Simulation summary

r²SCAN+rVV10 run on α-cristobalite SiO₂(101) surface with 4.9 single silanol groups per nm², loss peak (mostly the N-C stretch of CH3 bonded to N) in the infrared difference spectrum (after less before, reacting groups only, field normal to the surface, 20 cm-1 line width) of the step O-Hf(NEtMe)(OH)2* + H2O → O-Hf(OH)3* + HNEtMe (earlier: Hf(NEtMe)4 binds at O-H and loses NEtMe as HNEtMe, then H2O replaces the grafted group's NEtMe with OH, releasing HNEtMe (twice)), 1.6 nm² cell (remark: such values missed their lab check in r2SCAN+rVV10; the product may have lower forms) finished: harmonic vibrational wavenumber ν̃ = 990 1/cm
rev-vdW-DF2 run on amorphous Al2O3 with 7.2 OH per nm², band of the O-H stretch of OH bonded to two Al (the lower in wavenumber of 2 such; one mode per cell), 1.1 nm² cell (remark: such values missed their lab check in r2SCAN+rVV10; one small patch, and a learned potential made the glass) finished: harmonic vibrational wavenumber ν̃ = 3591 1/cm
r²SCAN+rVV10 run on Si (001) (2×1 phase, Cl-capped elsewhere), band of the Si-Si stretch of SiH bonded to two Cl and Si (mixed with the motion of the slab's own bonds; symmetric Si-Cl stretch of Cl bonded to Si; one mode per cell) at the reacting site after the step SiHCl3(g) → SiHCl2* + Cl* (at the two atoms of one dimer (bare Si and bare Si)), 2.4 nm² cell (remark: the product may have lower forms; less sure, as it couples to atoms that were held) finished: harmonic vibrational wavenumber ν̃ = 431 1/cm, harmonic wavenumber after deuteration (H → D) = 427 1/cm
rev-vdW-DF2 run on hydroxylated monoclinic HfO₂(1̄11) slab carrying 2.3 bridging and 2.3 terminal OH groups per square nanometer, band of the antisymmetric Hf-O stretch of O bonded to two Hf (mixed with the antisymmetric Hf-O stretch of O bonded to three Hf; one mode per cell) at the reacting site after the step O-H* + O-Hf(OH)3* → (O)2Hf(OH)2* + H2O (earlier: HfCl4 binds at O-H and loses Cl as HCl, then H2O replaces the grafted group's Cl with OH, releasing HCl (three times)), 1.3 nm² cell (remark: such values missed their lab check in r2SCAN+rVV10; the product may have lower forms; less sure, as it couples to atoms that were held) finished: harmonic vibrational wavenumber ν̃ = 704 1/cm
PBEsol run on clean Cu(111) surface, band of the antisymmetric Mo-O stretch of O bonded to Cu and Mo (one mode per cell) at the reacting site after the step MoO2Cl2 → MoO2Cl* + Cl*, 0.9 nm² cell (remark: such values missed their lab check in r2SCAN+rVV10; the product may have lower forms) finished: harmonic vibrational wavenumber ν̃ = 836 1/cm
PBEsol run on clean Mo(110) surface, band of the C-H stretch of CH3 bonded to Mo and Si (the higher in wavenumber of 2 such; 2 modes per cell) at the reacting site after the step SiMe3(NMe2) → SiMe3* + NMe2*, 1.1 nm² cell (remark: such values missed their lab check in r2SCAN+rVV10; the product may have lower forms) finished: intensity-weighted mean harmonic frequency = 2958 1/cm
rev-vdW-DF2 run on amorphous InGaZnO4 with 6.9 OH per nm², band of the wag of SiH2 bonded to N and O (mixed with the scissor of SiH2 bonded to N and O; one mode per cell) at the reacting site before the step O-H* + O-SiH2(NEt2)* → (O)2SiH2* + HNEt2 (earlier: SiH2(NEt2)2 binds at O-H and loses NEt2 as HNEt2), 1.2 nm² cell (remark: such values missed their lab check in r2SCAN+rVV10; one small patch, and a learned potential made the glass) finished: harmonic vibrational wavenumber ν̃ = 925 1/cm
PBEsol run on H-passivated diamond(111) with a single H on each top-layer C, band of the antisymmetric Hf-N stretch of N bonded to two C and Hf (mixed with the torsion of CH3 bonded to N; skeletal bend at N bonded to two C and Hf; 2 modes per cell) at the reacting site after the step C-H* + Hf(NMe2)4 → C-Hf(NMe2)3* + HNMe2, 0.9 nm² cell (remark: the product may have lower forms; less sure, as it couples to atoms that were held) finished: intensity-weighted mean harmonic frequency = 291 1/cm
r2SCAN run on diamond-cubic Ge (Fd3̄m), P_Ge-B_Ge, at the measured lattice, charge 0, C3v symmetry, local vibrational mode: the highest of 4, 2-fold degenerate finished: ω_harm = 522 1/cm, harmonic vibrational frequency (64-site supercell, single k-point) = 531 1/cm, harmonic vibrational frequency with the defect's ¹¹B replaced by ¹⁰B = 545 1/cm
r2SCAN run on wurtzite GaN, B_Ga-Al_Ga, charge +1, Cs symmetry, local vibrational mode: the 5th highest of 10 found about its light atoms, in a phonon gap (remark: its lab check passed, but had no case like this; further local modes may be missing) finished: ω_harm = 421 1/cm, harmonic vibrational frequency with the defect's ¹¹B replaced by ¹⁰B = 421 1/cm, harmonic frequency ω with nitrogen-15 substituted for one nitrogen-14 atom at a distance of 1.88 Å from the defect's aluminum = 416 1/cm